Computed values

A neutral Ca-on-Al antisite (site 3 of 3) in Al4 Ca2 Pd1 Pt3 (P4̄m2) (30-atom cell) was studied in HSE, where its DOS within ~0.4 eV of EF equals 0.361 states/eV per atom.
BaCd (Pmma) was studied in BEEF-vdW, where its DOS within ~0.4 eV of EF equals 0.893 states/eV per atom.
HfZrAg (P4/nmm) was studied in r²SCAN, where its DOS within ~0.4 eV of EF equals 0.881 states/eV per atom.
Within GGA-PBEsol, Ba3Fe2PbO9 (P-3m1) is found to have a DOS within ~0.4 eV of EF of 0.279 states/eV per atom, a spin polarization near EF of -26.27 % and a maximum site-projected spin moment of 2.902 μ_B.
Within SOGGA, a Cu-for-Co substitution in C15 TiCo₂ (1 in 16) is found to have a DOS within ~0.4 eV of EF of 1.372 states/eV per atom.
Au substituting for Cu in Ni2CuBi4 (P21/m) (1 in 4) was studied in HISS, where its DOS within ~0.4 eV of EF equals 0.261 states/eV per atom.
Within HSE, Ag1 Au3 (Cmmm) (remark: doubtful) is found to have a DOS within ~0.4 eV of EF of 0.225 states/eV per atom.
Within r²SCAN, a neutral Cu vacancy (site 2 of 2) in Cu6ZnGa (P-6m2) (24-atom cell) is found to have a DOS within ~0.4 eV of EF of 0.271 states/eV per atom.
Within vdW-DF-cx, a neutral Pd-on-La antisite in B1 La2 Pd6 (P3̄m1) (27-atom cell) is found to have a DOS within ~0.4 eV of EF of 0.340 states/eV per atom.
9R-barium ruthenate (R3̄m) was studied in GGA-PBEsol, where its DOS within ~0.4 eV of EF equals 0.590 states/eV per atom.
A neutral Yb-site vacancy in Au1 Ni4 Yb1 (F4̄3m) (24-atom cell) was studied in r²SCAN (remark: 4f moments left out), where its DOS within ~0.4 eV of EF equals 1.143 states/eV per atom, its spin polarization near EF equals -63.84 % and its maximum site-projected spin moment equals 0.649 μ_B.
A neutral La-site vacancy (next to 7 Pt) in Au1 La4 Pt3 (Pmm2) (32-atom cell) was studied in HSE, where its DOS within ~0.4 eV of EF equals 0.628 states/eV per atom.
Within PBEsol+SOC, MoN (molybdenum mononitride) (P6₃/mmc) is found to have a DOS within ~0.4 eV of EF of 0.431 states/eV per atom.
Within r²SCAN, Ni4 Si1 (I4/m) is found to have a DOS within ~0.4 eV of EF of 1.140 states/eV per atom.
A neutral Zn vacancy in RhZn2Ga (P4/mmm) (32-atom cell) was studied in r²SCAN+rVV10, where its DOS within ~0.4 eV of EF equals 0.373 states/eV per atom.
A F-for-N substitution in Bi1 La7 N2 Sb2 (I4/mmm) (25% F) was studied in HSEsol, where its DOS within ~0.4 eV of EF equals 0.648 states/eV per atom.